DFT results

At the HSE06 level, the (110) surface of Sc3Ir2Zn (space group P4/mmm) (9.0 Å film) (remark: doubtful) shows a density of states N(E) averaged over approximately EF ± 0.2 eV of 0.567 states/eV per atom.

According to PBEsol, NdSBr (space group P21/c) has a minimum atomic pair distance r_min of 2.761 Å.